Calculated properties

Rh3Ni (space group I4/mmm) by PET-OMat-S (machine-learned potential) => wavenumber of the lowest-lying optical phonon at the Brillouin zone centre (negative if imaginary) 167.2 cm^-1
RbLiZnSe2 (space group I-4m2, tetragonal), V_Zn^0 center, 25-atom cell by DFT-LDA (remark: doubtful: the moment doesn't fit the electron count, so bands are partly filled on this k-mesh) => total magnetization of the cell 1.178 Bohr magnetons, maximum site-projected spin moment 0.065 Bohr magnetons
La6AgGa (space group I4/mmm, tetragonal), (100) slab, 5.3 Å film by HSE06 hybrid DFT => density of states within about 0.2 eV of the Fermi energy 0.910 states/eV per atom
MgHfRh4Zn2 (space group P4/mmm, tetragonal), V_Hf^0 center, 32-atom cell by DFT (PBEsol) => mean radial shift ⟨Δr⟩ of the defect's first neighbours (negative if inward) -0.105 angstrom, maximum host-atom displacement Δr_max 0.106 angstrom
TlCdSbCl6 (space group P312) by DFT (PBEsol) => static k value 14.6
MnReAu2Ga4 (space group C2/m, monoclinic) by HSE06 hybrid DFT (remark: doubtful: it includes the strain energy of another functional's geometry) => excess enthalpy over a mechanical mixture of Pmma MnAuGa2 and Pmma ReAuGa2 -85.90 meV/atom
TaSn2 (space group I4/mcm, tetragonal) by HSE06 hybrid DFT => density of states within about 0.4 eV of the Fermi energy 0.459 states/eV per atom
Pd8SnAs2 (space group P-1, triclinic), (100) slab, 8.9 Å film by r2SCAN+D3(BJ)-ATM => E_vac − EF 4.80 eV
W2Co3Ni3 (space group R32, rhombohedral), (10-10) slab, 7.7 Å film by DFT (PBEsol) => net magnetization 0.14 μB/atom
Sc3ZrSn2 (space group P-4m2, tetragonal), Hf_Zr center, 1 in 4 by r2SCAN meta-GGA => a 4.260 angstrom, unit-cell edge length c 7.831 angstrom, average distance from the dopant site to its 12 nearest neighbors 3.150 angstrom, relative change in volume per atom -0.236 %
CoSb2O3Br2, Pb_Sb center in a sheet, 12.5% Pb by PBEsol+U (remark: not the ground state) => total magnetization of the cell 13 Bohr magnetons, maximum site-projected spin moment 2.778 Bohr magnetons
ZrSe2 (space group P-6m2, hexagonal) by HSE06+D3 => calculated Eg 0.61 eV [experiment: ZrSe2 (1T, P-3m1): band gap = 1.1 eV]
TiTaAl4 (space group Cmcm, orthorhombic), (010) slab, 6.1 Å film by r2SCAN meta-GGA => surface energy σ 1.89 J/m2
Y2FeIrGa4 (space group Amm2) by PET-OMat-S (machine-learned potential) (remark: not the ground state; without LO-TO splitting) => ω_max(Γ) 223 cm^-1
InNbO3, In_Nb^0 center in a sheet, 30-atom cell by HSE06 hybrid DFT => calculated widest gap in the density of states around EF 1.755 eV, calculated E_gap (HOMO-LUMO) 0.094 eV, total magnetization of the cell 2 Bohr magnetons
BaRhIrSn2 (space group I-4m2, tetragonal), Cs_Ba center, 1 in 5 by r2SCAN meta-GGA => a 4.472 angstrom, unit-cell edge length c 12.32 angstrom, average distance from the dopant site to its 16 nearest neighbors 3.719 angstrom, relative change in volume per atom 1.811 %
MgIrGe (space group P-62m, hexagonal), In_Ge center (next to 3 Ir and 6 Mg), 1 in 9 by r2SCAN meta-GGA => density of states within about 0.4 eV of the Fermi energy 0.310 states/eV per atom
AgAlS2 (space group P3m1) by r2SCAN meta-GGA => E_onset (α = 10 μm⁻¹) 3.148 eV, reflectance R at λ = 589 nm 23.52 %, refractive index at a wavelength of 589 nm 2.883, extinction coefficient at 589 nm 0.000, refractive index at a wavelength of 193 nm 2.694, extinction coefficient at 193 nm 1.815 [experiment: AgAlS2 (chalcopyrite, I-42d): refractive index = 2.3]
Cs2MnSnTe4 (space group Fddd, orthorhombic), (001) slab, 6.3 Å film by HISS => maximum site-projected spin moment 4.597 Bohr magnetons
Mg2OS (space group I-42d) by DFT (PBEsol) => K0 82 GPa
CrV2WN4 (space group P-6m2), S substituting for N (next to 3 V and 3 W), 1 in 16 by HSE06 hybrid DFT => density of states within about 0.4 eV of the Fermi energy 0.402 states/eV per atom
TiMn2S6, neutral S vacancy (next to 3 Mn) in a sheet, 27-atom cell by HISS (remark: doubtful) => ionization potential (IP) 6.31 eV
Au7Ag3 (space group P-1, triclinic) by DFT (PBEsol) => density of states within about 0.4 eV of the Fermi energy 0.259 states/eV per atom
NiCu7Zn4 (space group P-1, triclinic), V_Cu^0 center (next to 6 Cu and 6 Zn), 24-atom cell, from the pure elements by BEEF-vdW (remark: doubtful: it includes the strain energy of another functional's geometry) => defect formation energy 0.45 eV